Calculated properties

compound, system, theory, remark, activation energy of the vacancy hop relative to Cu's own (barrier difference less binding) [eV]
substitutional Be on the Cu site in amorphous Cu50Ta50, mean over sites, RPBE on r²SCAN geometries, the same calculation in r2SCAN missed its lab check; a learned potential made the glass; only 2 sites gave a value; sites were chosen for an easy hop of the host's atom, 0.02